First-principles data

crystal & system & theory & remark & mean Zn 2p core-level binding-energy shift over 8 Zn sites (relative to the Zn mean in the defect-free film) [eV] & Zn 2p CLS (min. of 8 Zn sites, site BE minus average Zn BE in the defect-free film) [eV] & Zn 2p binding energy minus its mean over Zn atoms in the defect-free film, highest of 8 sites where the atom in question is Zn [eV] \\
\hline
amorphous indium gallium zinc oxide with an atomic ratio of In:Ga:Zn = 4:2:3 & nearest metal to an H on metal at an O vacancy holding one H (charge -1; with two electrons trapped on metals) & r2SCAN ΔSCF & not checked against measurements; a learned potential made the glass; without the cell's charged background, about 0.2 eV higher per unit of positive charge; most sites may ionize in a larger cell; most sites are probably less stable than at charge +1 & -0.09 & -0.34 & 0.17 \\